compound  case  theory  remark  change in electron barrier height, ΔΦ_B,n (positive = higher EWF) [eV]
interstitial nitrogen in a monoclinic ZrO2(010) stack between TiN(001) electrodes, enriched by 5.5 O per nm²  at interface 1, 0.7 Å away from the last atomic plane of the electrode, 9.2×10¹³ cm⁻²  r²SCAN  one site in one model; includes a wider rearrangement of the stack; another form of the defect shifts it differently; only its sign was checked against measurements  0.12
interstitial H in a W(001)/orthorhombic Hf0.5Zr0.5O2/W(001) stack  at interface 1, 1.4 Å away from the last atomic plane of the electrode, 7.5×10¹³ cm⁻²  GGA-PBEsol  one site in one model; the oxide holds a little charge at the Fermi level; only its sign was checked against measurements  0.00
O-substituted N site in an a-Ta2O5 stack with TiN(001) electrodes on both sides and 5.2 more O per square nanometre  within the electrode, d = 4.3 Å from interface 1, site with 6 Ti bonds, 8.6×10¹³ cm^-2  HSE06  one site in one model; only its sign was checked against measurements  0.00
H on O's site in a stack of monoclinic HfO2(001) between TaC(001) electrodes  1.9 Å from the electrode's outer plane at interface 1, at a site bonded to 2 Hf + 1 Ta, 7.5×10¹³ per cm²  HSE06  one site in one model; includes another atom's leaving its site; includes a wider rearrangement of the stack; only its sign was checked against measurements  0.00
interstitial boron in an m-HfO2(001) stack contacted on both sides by Ti3AlC(001) electrodes  in the outermost atomic layer of the electrode at interface 1, areal density 7.5×10¹³ cm⁻²  r²SCAN  one site in one model; only its sign was checked against measurements  0.09
H-for-O substitutional defect in an m-HfO2(010) MIM capacitor (Mo(110) electrodes, excess O of 5.6 × 10¹⁴ atoms/cm²)  d = 1.8 Å from the electrode's outermost plane, interface 1, 2 Hf + 1 Mo coordination, 9.4×10¹³ cm^-2  HSE06  one site in one model; only its sign was checked against measurements  -0.10
substitutional Y at the Hf site in amorphous HfO2 between two Ru(0001) electrodes  d = 2.7 Å from the electrode's outermost plane, interface 1, 5 O + 3 Ru coordination, 10.5×10¹³ cm^-2  r²SCAN  one site in one model; only its sign was checked against measurements  0.25
nitrogen vacancy in an O-rich TaN(001)/a-Al2O3/TaN(001) stack (4.8 additional O per nm²)  within the electrode, d = 4.4 Å from interface 1, site with 6 Ta bonds, 8.0×10¹³ cm^-2  GGA-PBEsol  one site in one model; only its sign was checked against measurements  0.12
interstitial H in a stack of orthorhombic Hf0.5Zr0.5O2 between TiN(111) electrodes with 5.6 more O per nm²  at interface 2, 2.2 Å away from the last atomic plane of the electrode, 6.3×10¹³ cm⁻²  LAK  one site in one model; the oxide holds a little charge at the Fermi level; only its sign was checked against measurements  0.10
Mg on Si's site in a stack of amorphous SiO2 between Mo(110) electrodes with 1.8 more O per nm²  3.2 Å from the electrode's outer plane at interface 1, in the amorphous SiO2, at a site bonded to 4 O, 8.9×10¹³ per cm²  GGA-PBEsol  one site in one model; includes another atom's leaving its site; includes a wider rearrangement of the stack; only its sign was checked against measurements  -0.10
substitutional Si on the Hf site in the W(110)/m-HfO2(010)/W(110) metal–insulator–metal stack  2.8 Å from the electrode surface plane at interface 1, coordinated by 5 O, 9.4×10¹³ cm⁻²  GGA-PBEsol  one site in one model; includes another atom's leaving its site; only its sign was checked against measurements  -0.03
hydrogen interstitial in an platinum(111)/amorphous HfO2/platinum(111) stack  at interface 1, 1.9 Å away from the last atomic plane of the electrode, 9.9×10¹³ cm⁻²  GGA-PBEsol  one site in one model; only its sign was checked against measurements  -0.13
oxygen interstitial in an platinum(111)/amorphous SiO2/platinum(111) stack  N = 9.9×10¹³ cm⁻², inside the electrode at 3.9 Å from interface 1  LAK  one site in one model; includes a wider rearrangement of the stack; run without spin; only its sign was checked against measurements  -0.01
O on N's site in a stack of amorphous HfO2 between TiN(001) electrodes with 5.2 more O per nm²  in the electrode's outer plane at interface 1, at a site bonded to 1 Hf + 5 Ti, 8.6×10¹³ per cm²  GGA-PBEsol  one site in one model; only its sign was checked against measurements  -0.08
Si site occupied by Ti in a stack of amorphous SiO2 between two Ru(0001) contacts with an extra 1.1 O per nm²  2.6 Å from the electrode surface plane at interface 1, coordinated by 4 O, 10.5×10¹³ cm⁻²  LAK  one site in one model; another form of the defect shifts it differently; only its sign was checked against measurements  0.24
interstitial N in a stack of amorphous HfO2 sandwiched between TaN(001) electrodes  at interface 1, 2.1 Å away from the last atomic plane of the electrode, 8.0×10¹³ cm⁻²  r²SCAN  one site in one model; only its sign was checked against measurements  0.13
interstitial N in a stack of amorphous Al2O3 sandwiched between TiN(001) electrodes  at interface 1, 1.7 Å away from the last atomic plane of the electrode, 8.6×10¹³ cm⁻²  HSE06  one site in one model; includes a wider rearrangement of the stack; another form of the defect shifts it differently; only its sign was checked against measurements  0.49
V_O in Ru(0001)/a-Al2O3/Ru(0001)  d = 2.1 Å from the electrode's outermost plane, interface 1, 2 Al + 1 Ru coordination, 10.5×10¹³ cm^-2  r²SCAN  one site in one model; only its sign was checked against measurements  -0.50
V_O in Pt(111)/a-ZrO2/Pt(111)  d = 2.1 Å from the electrode's outermost plane, interface 1, 1 Pt + 3 Zr coordination, 9.9×10¹³ cm^-2  LAK  one site in one model; includes a wider rearrangement of the stack; run without spin; only its sign was checked against measurements  -0.28
Al substituting for W in an amorphous Al2O3 capacitor with W(110) electrodes and 6.2 additional O atoms per nm²  electrode plane in contact with the oxide, interface 1, first shell of 2 O + 6 W, defect coverage 8.8×10¹³ cm⁻²  LAK  one site in one model; includes a wider rearrangement of the stack; another form of the defect shifts it differently; only its sign was checked against measurements  0.68
N vacancy in a stack of amorphous HfO2 and amorphous SiO2 between TiN(001) electrodes with 1.7 more O per nm²  4.2 Å inside the electrode from interface 1 (with the amorphous HfO2), at a site bonded to 6 Ti, 8.6×10¹³ per cm²  HSE06  one site in one model; only its sign was checked against measurements  -0.03
substitutional F at the O site in amorphous Al2O3 between two Pt(111) electrodes  d = 2.5 Å from the electrode's outermost plane, interface 1, 2 Al + 1 Pt coordination, 9.9×10¹³ cm^-2  GGA-PBEsol  one site in one model; only its sign was checked against measurements  -0.13
V_O in Mo(110)/a-Al2O3/Mo(110)  interface #2, 3.3 Å from the electrode's outermost atomic layer, in amorphous Al2O3, CN = 3 (Al), 8.9×10¹³/cm²  LAK  one site in one model; includes a wider rearrangement of the stack; another form of the defect shifts it differently; only its sign was checked against measurements  -0.60
nitrogen vacancy in an O-rich TaN(001)/a-SiO2/TaN(001) stack (4.0 additional O per nm²)  electrode surface layer at interface 1, local coordination 5×Ta, areal concentration 8.0×10¹³ cm⁻²  HSE06  one site in one model; only its sign was checked against measurements  -0.04